First-principles data

DFT (r2SCAN) predicts that a neutral Mg vacancy in MgLaCu2Si2 (C2/m) (24-atom cell) has an average nearest-neighbor outward relaxation at the defect site of -0.086 Å and a displacement d_max of the most displaced host atom of 0.187 Å. r2SCAN+D3(BJ) predicts that a neutral Mo vacancy (next to 2 S, 2 Se and 2 Te) in Mo3S3Se2Te (P1) (36-atom cell) has an average nearest-neighbor outward relaxation at the defect site of -0.040 Å and a displacement d_max of the most displaced host atom of 0.174 Å. DFT (r2SCAN) predicts that a neutral Si vacancy in CaRhSiN (P4/nmm) (32-atom cell) has an average nearest-neighbor outward relaxation at the defect site of -0.074 Å and a displacement d_max of the most displaced host atom of 0.150 Å. DFT-PBEsol predicts that a neutral Ga-on-Fe antisite defect in FeGa5U (P4/mmm) (28-atom cell) has an average nearest-neighbor outward relaxation at the defect site of 0.118 Å and a displacement d_max of the most displaced host atom of 0.118 Å. DFT (r2SCAN) gives a neutral Se vacancy (site 2 of 2) in Cd2SSe (I212121) (32-atom cell) an average nearest-neighbor outward relaxation at the defect site of -0.280 Å and a displacement d_max of the most displaced host atom of 0.856 Å. DFT (r2SCAN) predicts that a neutral vanadium vacancy in Au3V (I4/mmm) (32-atom cell) has an average nearest-neighbor outward relaxation at the defect site of -0.019 Å and a displacement d_max of the most displaced host atom of 0.038 Å. DFT (r2SCAN) gives a neutral Ir-on-Al antisite defect (next to 8 Rh) in Al3IrRh2 (P4/mmm) (24-atom cell) an average nearest-neighbor outward relaxation at the defect site of 0.051 Å and a displacement d_max of the most displaced host atom of 0.055 Å. DFT (r2SCAN) predicts that a neutral Hf vacancy in B33 HfPt (24-atom cell) has an average nearest-neighbor outward relaxation at the defect site of 0.059 Å and a displacement d_max of the most displaced host atom of 0.115 Å. DFT (r2SCAN) gives a neutral O vacancy (site 4 of 4) in IrO8Ti2W (Cmm2) (24-atom cell) an average nearest-neighbor outward relaxation at the defect site of -0.040 Å and a displacement d_max of the most displaced host atom of 0.282 Å. DFT (r2SCAN) gives a neutral Al-on-Ru antisite defect in Al3CuRu (I4mm) (25-atom cell) an average nearest-neighbor outward relaxation at the defect site of 0.037 Å and a displacement d_max of the most displaced host atom of 0.133 Å. DFT (r2SCAN) gives a neutral Cd vacancy (site 5 of 8) in Cd8S6SeTe (R3m) (48-atom cell) an average nearest-neighbor outward relaxation at the defect site of -0.041 Å and a displacement d_max of the most displaced host atom of 0.149 Å. DFT (r2SCAN) gives a neutral Zr-on-Pd antisite defect (next to 8 Pd and 4 Zr) in BiPd6Zr (P4/mmm) (32-atom cell) an average nearest-neighbor outward relaxation at the defect site of 0.038 Å and a displacement d_max of the most displaced host atom of 0.178 Å. DFT (r2SCAN) gives a neutral Pb vacancy (4-fold site) in BiPb3Pt (P42/mnm) (40-atom cell) an average nearest-neighbor outward relaxation at the defect site of 0.082 Å and a displacement d_max of the most displaced host atom of 0.343 Å. DFT (r2SCAN) predicts that a neutral Te vacancy (next to 5 La and 1 Sr) in La4SrTe5 (I4/mmm) (30-atom cell) has an average nearest-neighbor outward relaxation at the defect site of -0.029 Å and a displacement d_max of the most displaced host atom of 0.150 Å. DFT (r2SCAN) gives a neutral Al-on-Ga antisite defect (site 2 of 2) in AlGa3Ir4 (P4/mmm) (32-atom cell) an average nearest-neighbor outward relaxation at the defect site of -0.009 Å and a displacement d_max of the most displaced host atom of 0.015 Å. DFT (r2SCAN) predicts that a neutral Co vacancy in CoS2Te (R-3m) (28-atom cell) has an average nearest-neighbor outward relaxation at the defect site of 0.060 Å and a displacement d_max of the most displaced host atom of 0.285 Å. DFT (r2SCAN) gives a neutral O vacancy in B2CoO6Tl (R-3) (30-atom cell) an average nearest-neighbor outward relaxation at the defect site of 0.744 Å and a displacement d_max of the most displaced host atom of 0.887 Å. DFT (r2SCAN) predicts that a neutral Pt-on-Pd antisite defect in MgPdPtTi (F-43m) (32-atom cell) has an average nearest-neighbor outward relaxation at the defect site of -0.004 Å and a displacement d_max of the most displaced host atom of 0.017 Å. DFT (r2SCAN) gives a neutral Ga-on-Sn antisite in Ga5AlSn (P4/mmm) (28-atom cell) an average nearest-neighbor outward relaxation at the defect site of -0.092 Å and a displacement d_max of the most displaced host atom of 0.096 Å. r2SCAN+rVV10 gives a neutral Mo vacancy (next to 6 S) in WMo3S6Te2 (P-6m2) (36-atom cell) an average nearest-neighbor outward relaxation at the defect site of 0.053 Å and a displacement d_max of the most displaced host atom of 0.329 Å. DFT (r2SCAN) predicts that a neutral H vacancy in H6Cu3ZnO6Cl2 (P-3m1) (36-atom cell) has an average nearest-neighbor outward relaxation at the defect site of 0.130 Å and a displacement d_max of the most displaced host atom of 0.177 Å. DFT (r2SCAN) gives a neutral Ca vacancy in CaH2O2 (P-3m1) (45-atom cell) an average nearest-neighbor outward relaxation at the defect site of 0.381 Å and a displacement d_max of the most displaced host atom of 0.382 Å. DFT (r2SCAN) gives a neutral O vacancy (next to 1 Hf, 1 Si and 1 Ti) in HfTiSi2O8 (Immm) (48-atom cell) an average nearest-neighbor outward relaxation at the defect site of 0.144 Å and a displacement d_max of the most displaced host atom of 0.232 Å. DFT (r2SCAN) gives a neutral C vacancy in CHf3Si (Cmcm) (30-atom cell) an average nearest-neighbor outward relaxation at the defect site of 0.046 Å and a displacement d_max of the most displaced host atom of 0.103 Å. DFT (r2SCAN) predicts that a neutral vanadium vacancy (site 2 of 4) in Ta3TiV8 (P3m1) (36-atom cell) has an average nearest-neighbor outward relaxation at the defect site of -0.180 Å and a displacement d_max of the most displaced host atom of 0.193 Å. DFT (r2SCAN) gives a neutral Mo-on-Al antisite (site 2 of 4) in WMoCuAl9 (P312) (36-atom cell) an average nearest-neighbor outward relaxation at the defect site of 0.012 Å and a displacement d_max of the most displaced host atom of 0.036 Å. hybrid DFT (HSE06) gives a neutral Co-on-Sr antisite defect in melilite-type CoGe2O7Sr2 (48-atom cell) an average nearest-neighbor outward relaxation at the defect site of 0.008 Å and a displacement d_max of the most displaced host atom of 0.473 Å. r2SCAN+D3(BJ) predicts that a neutral In-on-Te antisite (site 2 of 2) in In8Te2Se3S3 (Pm) (32-atom cell) has an average nearest-neighbor outward relaxation at the defect site of 0.115 Å and a displacement d_max of the most displaced host atom of 1.547 Å. DFT (r2SCAN) gives a neutral Hf vacancy in Hf4N4Nb (I4/m) (36-atom cell) an average nearest-neighbor outward relaxation at the defect site of 0.070 Å and a displacement d_max of the most displaced host atom of 0.102 Å. DFT (r2SCAN) gives a neutral O vacancy (site 1 of 6) in CdO3Zn2 (Pm) (24-atom cell) an average nearest-neighbor outward relaxation at the defect site of -0.113 Å and a displacement d_max of the most displaced host atom of 0.337 Å. DFT (r2SCAN) predicts that a neutral Ca vacancy (site 1 of 2) in CaF2 (P-62m) (27-atom cell) has an average nearest-neighbor outward relaxation at the defect site of 0.130 Å and a displacement d_max of the most displaced host atom of 0.210 Å. DFT (r2SCAN) gives a neutral C vacancy (next to 6 Ti) in C3Ti2W2 (R3m) (28-atom cell) an average nearest-neighbor outward relaxation at the defect site of 0.072 Å and a displacement d_max of the most displaced host atom of 0.215 Å.